Computed values

* m-zirconium dioxide, Be at the Zr position, charge -1, spin 1/2, about C1 symmetry, nucleus: O with 3 Zr at 2.10 to 2.20 Å and 1 O at 2.19 Å, 2.19 Å from the atom with the most spin: DFT-HSE06 (remark: this charge is never the stable one) site-projected net spin of p character (PAW sphere) 0.279 electrons
* amorphous gallium zinc oxide with an atomic Ga:Zn ratio of 5:1, O vacancy holding one H (charge 0; as H on metal; the missing O was bonded to 3 Ga; nearest metals Ga at 1.6 Å, Ga at 1.8 Å, Ga at 2.3 Å, Ga at 3.4 Å and Ga at 3.5 Å): DFT-HSE06 (remark: not checked against measurements; a learned potential made the glass) energy above the average of the two neighbouring charge states (positive values indicate a form that is never stable) 1.36 eV
* wurtzite aluminum nitride [P63mc], complex of Ti at the Al position and Ge at the Al position, charge -1, spin 1/2, about Cs symmetry, nucleus: Ti with 4 N at 1.88 to 2.20 Å and 1 Ge at 2.62 Å, part of the defect and with the most spin: r2SCAN on HSE06 geometries net spin within the atom's Voronoi cell 0.799 electrons
* surface reaction SiBrCl2_ads → SiCl2_ads + Br_ads on tetragonal MoSi2(110) terminated by both Mo and Si atoms: harmonic transition-state theory on rev-vdW-DF2 (remark: this method missed its lab check on barriers) log₁₀ of the forward rate constant kf (s⁻¹) at 200 °C 12.2, log₁₀ of the forward rate constant kf (s⁻¹) at 300 °C 12.3, log₁₀ of the forward rate constant kf (s⁻¹) at 400 °C 12.4, log10 of the reverse rate constant in s⁻¹ at 300 °C, per site at unit coverages 11.1
* a free-standing (001) film of 6 cation layers cut from monoclinic (P21/c) Hf0.5Zr0.5O2, Hf and Zr in alternate planes, 2×1 cell, bare, doped with 1 Ta for Hf and 1 N for O per 53 Å² cell, dopants in the outermost cation layer at the face with the lower vacuum level before doping: r2SCAN+rVV10 (remark: not checked against measurements) ⟨ECoN⟩ of Ta 5.1, mean Ta–ligand bond length 1.982 Å, average net Bader charge per Ta atom 2.81 e, mean number of cations bound to N 4, mean N–ligand bond length 2.180 Å, average net Bader charge per N atom -1.67 e
* Ru(0001) (clean surface), C atom (bonded to 3 H and C, and to Ru of the surface) of intact adsorbed Mo(NtBu)2(NMe2)2, coverage 0.63 per nm²: PBEsol ΔSCF on r2SCAN+rVV10 geometries (remark: not checked against measurements; partly dissociated, with a bond stretched by over 18%) core-level C 1s binding-energy shift (relative to C bonded to 3 H and C in gaseous Mo(NtBu)2(NMe2)2, after adding the adsorbate-free surface's work function) -0.44 eV
* a single In adatom at an A step (with a square microfacet) of Pt(111): transition-state theory on RPBE with PBEsol's prefactor (remark: the same calculation in r2SCAN+rVV10 missed its lab check on barriers) jump rate per path parallel to the step at its foot, 25 °C 7.8e+06 s⁻¹, jump rate per path parallel to the step at its foot, 100 °C 1.1e+08 s⁻¹, jump rate per path parallel to the step at its foot, 250 °C 2.1e+09 s⁻¹, jump rate per path parallel to the step at its foot, 400 °C 1.1e+10 s⁻¹
* Ir(C2H4)2Cp adsorbed on Ir(111) precovered with 5.6 NH per nm², 1.61 nm² cell: optB88-vdW//rev-vdW-DF2 (remark: the same calculation in rev-vdW-DF2 missed its lab check on clean surfaces; the search may have missed a lower arrangement of the layer) formation energy (against Ir(C2H4)2Cp(g)) -1.09 eV
* the aqueous cleavage of the Si-Si bond of Si(NH2)3-SiH3 (a cluster model of silicon-rich nitride) by F⁻, 3 further explicit waters, etchant at 1 mol/L, associative path: ωB97M-V/C-PCM//B3LYP-D4 (remark: this method missed its lab check) relative free energy of the product complex (PC) at 25 °C, with the sum of the isolated reactants set to zero -65.7 kJ/mol
* gas-phase addition of BCl3 onto Ta((CH3)3CN)(N(CH3)2)3, yielding the adduct Ta(BCl2NC(CH3)3)(N(CH3)2)3Cl: transition-state theory with Eckart tunneling on PBE0-D3(BJ)//ωB97X-D3(BJ) (remark: not checked against measurements; a lower saddle may exist; overstated, as the saddle lies below the reactants; may be far slower at low pressure) decadic logarithm of the reaction rate constant in cm³ per molecule per second at 100 °C in the high-pressure limit -15.1, decadic logarithm of the reaction rate constant in cm³ per molecule per second at 200 °C in the high-pressure limit -15.2, decadic logarithm of the reaction rate constant in cm³ per molecule per second at 300 °C in the high-pressure limit -15.3, decadic logarithm of the reaction rate constant in cm³ per molecule per second at 400 °C in the high-pressure limit -15.3
* trinickel aluminide [Pm-3m], Al lattice sites left vacant at random, 12.0 per 100 lattice sites, or 48% of the Al sites, begun with parallel moments: DFT-PBEsol (remark: the lattice partly rebuilt itself on relaxing; a cell changed shape, which a film might not allow) typical Al–Al nearest-neighbor distance 3.33 Å, typical separation of Al from its nearest Ni neighbour 2.41 Å, typical Ni–Ni nearest-neighbor distance 2.39 Å
* β-silicon nitride, complex of Ti at the Si position and C at the Si position, charge +1, spin 1/2, about C1 symmetry, nucleus: Ti with 4 N at 1.85 to 1.97 Å, part of the defect, 3.33 Å from the atom with the most spin: DFT-HSE06 net spin within the atom's Voronoi cell -0.003 electrons, d-orbital spin population in the atom's PAW sphere -0.002 electrons
* gaseous Ag(PMe3), name: (trimethylphosphine)silver: G0W0@ωB97X-D3(BJ)//ωB97X-D3(BJ) (remark: not checked against measurements) IE of occupied level 13, numbered from the top with degenerate levels merged 23.1 eV, IE of occupied level 14, numbered from the top with degenerate levels merged 24.9 eV
* SiMe3(NMe2) adsorbed on fluorinated wurtzite ZnO(0001), with 5.6 bridging F per nm², coverage 0.92 per nm², intact: HSE06-D3//r2SCAN+rVV10 (remark: not checked against measurements; the slab has an unscreened polarization field; a bond of the surface opens) adsorption energy, negative when adsorption is favourable -1.50 eV
* gas-phase reaction Ti(OH)(OMe)3 → Ti(OMe)3 + OH: a collision-limit estimate on PBE0-D3(BJ) (remark: not checked against measurements) log10(k∞,max/s⁻¹) at 200 °C -28.8, log10(k∞,max/s⁻¹) at 300 °C -20.6, log10(k∞,max/s⁻¹) at 400 °C -14.9
* interstitial O in amorphous InGaZnO4 (cooled at 270 K/ps), at a site where it rests at charge 0 as a peroxide ion, with O bonded to Zn at 2.00 Å, In at 2.09 Å, and O bonded to In at 2.12 Å, Zn at 2.27 Å, Zn at 2.32 Å: DFT-r2SCAN (remark: a learned potential made the glass; not checked against measurements, and a related check on crystals missed; the RPA puts such levels lower in energy; one site in one model; includes a lasting rearrangement of the glass; the holes would rather be in the valence band) transition level ε(0/2-) measured down from the CBM 1.13 eV
* Al1 In1 P2 [P-4m2], Li at the In position: DFT-HSE06 (remark: may be too deep) zero-phonon line for electron capture in charge state -1 1.67 eV, dFC (electron capture, initial charge state -1) 0.22 eV, mean phonon energy ħω for electron capture at q = -1 38 meV, Huang–Rhys factor S (lower bound, electron capture, q = -1) 5.7, classical barrier for nonradiative electron capture in the -1 charge state 2.38 eV, emission maximum assuming radiative electron capture by a center of charge -1 1.45 eV
* Al1 Ga1 Sb2 [P-4m2], Be at the Ga position, an ordered alloy, with the pure elements as reservoirs: rev-vdW-DF2 with HSE06 band edges (remark: not checked against measurements) formation energy with the Fermi level at midgap 0.35 eV, favored charge state for the Fermi level at the gap center -1 e
* (Sc, P)-codoped t-Hf0.5Zr0.5O2 (P42/nmc) with dopants on 6.25% and 6.25% of cation sites, respectively, stress-free, one quasi-random Hf14Zr14Sc2P2O64 cell: r2SCAN+rVV10 (remark: this method missed its lab check; the tetragonal cell is distorted, and is tetragonal only on average; the cell is held, and may deform if free; linear only in small fields) mean strain-clamped static permittivity, electronic plus ionic 37.0, smallest principal component of the clamped static dielectric tensor 25.0, median principal value of the static relative permittivity tensor, constant strain 33.6, ε_max^S (static, largest principal value) 52.6
* cubic Y2O3 [Ia-3], F on O's site next to Ge on Y's site, charge +2, on the Y site with 6 O at 2.25 to 2.33 Å, atom: F with 3 Y at 2.26 to 2.32 Å, 4 O at 2.77 to 2.91 Å and 1 Ge at 2.89 Å, part of the defect: HSE06 ΔSCF on r2SCAN geometries (remark: such values missed their lab check, which had only other elements) F 1s XPS chemical shift vs. F on the O site (q = +1) -0.21 eV
* Mo [Im-3m], ordered alloy with Ca on 1 of 16 Mo sites, neutral Mo15Ca cell of symmetry Pm-3m, in tension along [100], other stresses relaxed: RPBE (remark: not checked against measurements; earlier instabilities weren't tested) ideal tensile strength (ITS, first local maximum in true stress) 22.0 GPa, engineering strain corresponding to the ideal tensile strength 12.5 %, relative change in theoretical tensile strength σth vs. the pure host -19.6 %
* the gas-phase ligand exchange HfF4 + BCl3 → HfClF3 + BCl2F: CCSD(T)//ωB97X-D3(BJ) (remark: not checked against measurements; its basis overbinds saddles with such heavy atoms, so the barrier is probably too low) TS enthalpy at 298 K relative to separated reactants (singlet pathway, step 1 of 2) -13.0 kJ/mol
* amorphous indium zinc oxide with an atomic In:Zn ratio of 5:1, In atom (bonded to 6 O at 2.12 to 2.37 Å) (the lower in coupling of 2 such), defect-free, quenched sample 4: r2SCAN with semicore states (remark: such values missed their lab check, which had only other elements; a learned potential made the glass) ¹¹⁵In nuclear quadrupole coupling constant (C_Q) 189 MHz
* reaction HfBr4* + Si* → HfBr3* + SiBr* on Si-terminated HfSi(210) (axes b < c < a): harmonic transition-state theory on r2SCAN+rVV10//rev-vdW-DF2 (remark: the same calculation in rev-vdW-DF2 missed its lab check on barriers) log₁₀(k1/s⁻¹), forward step, per site with θ = 1 for each adsorbed reactant, T = 200 °C -2.7, log₁₀(k1/s⁻¹), forward step, per site with θ = 1 for each adsorbed reactant, T = 300 °C 0.0, log₁₀(k1/s⁻¹), forward step, per site with θ = 1 for each adsorbed reactant, T = 400 °C 1.8, log10 of the reverse rate constant in s⁻¹ at 300 °C, per site at unit coverages 3.8
* wz-CdSe (P6_3mc) with In substituting on 6.25% of the Cd sites, 1.1×10²¹ cm⁻³, periodic array of neutral dopants, at the undoped r2SCAN+rVV10 lattice, no spin-orbit coupling: HSE06 on r2SCAN geometries (remark: this method missed its lab check) optical effective mass for E ∥ c (pure host, rigid bands, equal electron count) 0.422 m₀, optical effective mass normal to c of the undoped host at the same electron density in the rigid-band approximation 0.454 m₀
* amorphous indium zinc oxide with an atomic In:Zn ratio of 1:5, O atom (bonded to 3 Zn; to 4 Zn without the defect; 2.97 Å from the defect) at an O vacancy holding two H (charge 0; as two H on metals; the missing O was bonded to 4 Zn; nearest metals Zn at 1.7 Å, Zn at 2.0 Å, Zn at 2.1 Å, Zn at 2.6 Å and In at 3.1 Å): HSE06 on r2SCAN geometries (remark: such values missed their lab check; a learned potential made the glass) oxygen-17 quadrupolar coupling C_Q 3.55 MHz
* wurtzite gallium nitride [P63mc], complex of F at the N position and Be at the Ga position, charge -1, C1 but nearly Cs symmetry: HSE06 at r2SCAN's lattice fluorine–beryllium bond distance in the defect center 1.624 Å
* anatase TiO2 with 2 Al for Ti and 1 Mo for Ti in 16 formula units, lowest arrangement found, stress-free: r2SCAN+rVV10 (remark: this method missed its lab check; these methods wrongly put other TiO2 phases below rutile) relative phase energy E − E(rutile) 28.3 meV per formula unit
* hydroxylated alpha-Al2O3 (0001) surface with 15.3 bridging OH groups per square nanometre, reaction O-AlEt2* + O3 → O-AlEt(CH2CH2-OOOH)* (oxidant's insertion; following O-H* + AlEt3 → O-AlEt2* + C2H6; the grafted Al is bonded to one O and one OH of the surface), 1.37 nm² cell: transition-state theory on RPBE//r2SCAN+rVV10 (remark: not checked against measurements; a barrierless path may exist; a lower path may exist; its electronic state is in doubt; one determinant describes ozone poorly) lg(k/s⁻¹), adsorbed state → TS, at 100 °C 8.8
* the gas-phase dissociative electron attachment e⁻ + P(SiMe3)Cl2 → P(SiMe3)Cl + Cl⁻: ωB97M-V//ωB97X-D3(BJ) (remark: not checked against measurements) thermochemical threshold at 0 K -0.14 eV
* an N dangling bond (backed by two Si) with added H near the interface of Si3N4 on the polar faces of Al0.25Ga0.75N, 2.8 Å into the amorphous Si3N4 from interface 1, the metal face, (0001), of Al0.25Ga0.75N against Si3N4: DFT-r2SCAN (remark: one site in one model; a lower structure may be missing; the defect moves or rebonds away from this site; not checked against measurements) Eb (>0 bound) vs. interstitial H at 5.7 Å in a-Si3N4, EF = E_CBM(Al0.25Ga0.75N) -0.17 eV
* H adsorbed on clean ZrN(100), coverage 2.4 nm⁻², removal of one surface atom as ZrH(g), 0.84 nm² cell: r2SCAN+rVV10 (remark: not checked against measurements; an upper bound) removal energy of the most easily removed site found, with surface species providing any ligands 8.50 eV